formula  space group  functional  net magnetic moment μ [μB/atom]
Cs2YAlF6  R3m  r²SCAN  0.0
Cu2WO4  I41/a  r²SCAN  0.0
monoclinic Co1 H1 O5 V2  Cc, monoclinic  r²SCAN  0.0
orthorhombic Cl2 F2 K1 Ti1  Cmmm, orthorhombic  r²SCAN+U  0.0